Computed values

Within HSE, the α2-trititanium aluminide(0001) surface (film 4.6 angstroms in thickness) is found to have a calculated band gap of 0.00 eV. In experiments on bulk Ti3Al (P63/mmc), the band gap is 0 eV (metallic, no gap).

Ag5CuSn2 [Pm] was studied in GGA-PBEsol, where its density of states within about 0.4 eV of the Fermi level equals 0.264 states/eV per atom.

SnSSe [P3m1] was studied in PBE+D3(BJ), where its formation energy equals -0.45 eV/atom.

Al2Ga3PAs4 [Cm] was studied in PET-OMat-S (machine-learned potential), where its volume equals 23.1 Å³/atom.

Within HSE06@PBE, BaSrO2 [C2/m] (under -3.6% of biaxial strain in the (11-20) plane ({110} on the underlying cubic axes)) is found to have a calculated widest gap near the Fermi level of 3.821 eV and a calculated gap between filled and empty levels of 3.821 eV.

Within HSE, the rutile-type zirconia(001) surface [P42/mnm] (film 9.7 angstroms in thickness) is found to have an ionization potential of 7.06 eV.

Within rev-vdW-DF2, the titanium(10-10) surface [P6/mmm] (film 6.6 angstroms in thickness) is found to have a density of states within about 0.2 eV of the Fermi level of 1.817 states/eV per atom.

Cd8TeSe6S [F-43m] was studied in GGA-PBE, where its volume equals 30.1 Å³/atom.